DFT results

* Ti4Si3GeS4 [I-42m, no. 121]: GGA-PBEsol density of states N(E) averaged over approximately E_F ± 0.4 eV 0.267 states/eV per atom, G_H 100.7 GPa, E_Hill 244.3 GPa, elastic stiffness coefficient c11 314.4 GPa, elastic stiffness coefficient c12 53.93 GPa, elastic stiffness coefficient c13 65.97 GPa
* Ba3Pd3Zn3CdSi2 [Cm, no. 8]: N12 density of states N(E) averaged over approximately E_F ± 0.4 eV 0.569 states/eV per atom
* Na4Ni3Pd3 [Cm, no. 8]: r²SCAN density of states N(E) averaged over approximately E_F ± 0.4 eV 0.651 states/eV per atom, degree of spin polarisation around E_F -58.74 %, maximum local spin moment 0.941 Bohr magnetons
* Fe8B3C [P422, no. 89]: r²SCAN density of states N(E) averaged over approximately E_F ± 0.4 eV 0.471 states/eV per atom, degree of spin polarisation around E_F -42.10 %, maximum local spin moment 2.467 Bohr magnetons
* HfZrCrMo3 [R3m]: GGA-PBEsol density of states N(E) averaged over approximately E_F ± 0.4 eV 0.665 states/eV per atom, G_H 64.96 GPa, E_Hill 176.2 GPa, maximum zone-centre vibrational frequency of the computational cell 345.2 cm^-1, mixing enthalpy with respect to F-43m HfZrCr4 and F-43m HfZrMo4 14.14 meV atom⁻¹, VRH Poisson's ratio 0.356
* CaNiC [P42/mmc, no. 131]: GGA-PBEsol density of states N(E) averaged over approximately E_F ± 0.4 eV 0.446 states/eV per atom
* ordered VSi0.25Ge0.75 [R3, no. 146]: LDA density of states N(E) averaged over approximately E_F ± 0.4 eV 0.660 states/eV per atom
* B3P2Bi [P3m1, no. 156], in the B3P2Sb lattice: HSE density of states N(E) averaged over approximately E_F ± 0.4 eV 0.053 states/eV per atom
* Mg2HfZr7Zn2 [I4mm, no. 107], +3% uniaxial strain parallel to [001]: GGA-PBEsol density of states N(E) averaged over approximately E_F ± 0.4 eV 0.975 states/eV per atom, E(ε) − E(0) 1.467 meV atom⁻¹, longitudinal stress in uniaxial tension (+) or compression (−) 0.504 GPa
* Lu3ScIn4 [I4/mmm]: GGA-PBEsol density of states N(E) averaged over approximately E_F ± 0.4 eV 0.763 states/eV per atom, G_H 34.59 GPa, E_Hill 88.74 GPa, maximum zone-centre vibrational frequency of the computational cell 195.7 cm^-1, mixing enthalpy with respect to P4/mmm ScIn and P4/mmm LuIn 5.983 meV atom⁻¹, VRH Poisson's ratio 0.283
* ZrNbSe4 [P2/m]: rVV10 density of states N(E) averaged over approximately E_F ± 0.4 eV 0.495 states/eV per atom
* Ti2Mo2Se5Te3 [P3m1, no. 156]: LDA density of states N(E) averaged over approximately E_F ± 0.4 eV 0.416 states/eV per atom
* Cd5Sn3Se8 [R-3m, no. 166], biaxially strained by -1.5% in the (0001) plane: r²SCAN density of states N(E) averaged over approximately E_F ± 0.4 eV 0.135 states/eV per atom, E(ε) − E(0) 3.366 meV atom⁻¹, half-trace of the in-plane stress tensor (compression negative) -1.486 GPa
* Sn3ZrS7Te [P3m1]: BEEF-vdW (remark: doubtful: it relaxed to a cell whose proportions differ from the given one's by over 8%) density of states N(E) averaged over approximately E_F ± 0.4 eV 0.177 states/eV per atom
* antiperovskite La3AlC: r²SCAN density of states N(E) averaged over approximately E_F ± 0.4 eV 0.681 states/eV per atom
* LuSc2Co3C6 [C2, no. 5]: r²SCAN density of states N(E) averaged over approximately E_F ± 0.4 eV 0.399 states/eV per atom, maximum zone-centre vibrational frequency of the computational cell 1365 cm^-1, mixing enthalpy with respect to Amm2 ScCoC2 and Amm2 LuCoC2 6.525 meV atom⁻¹